crystal; symmetry; method; elongation ratio of the Wulff shape; equilibrium crystal shape (ECS) flatness; percentage area of the main crystallographic form in the equilibrium habit [%]; average surface energy of the equilibrium crystal shape [J/m^2]; 5 nm particle formation energy [eV atom⁻¹]; Wulff shape sphericity Ψ
Ti₆NiC₄; Cmcm; r2SCAN; 1.12; 1; 39; 2.225; -0.632; 0.88
GaMo₄Te₄Se₄; F-43m; r2SCAN+rVV10; 1; 1; 99; 0.50; -0.438; 0.809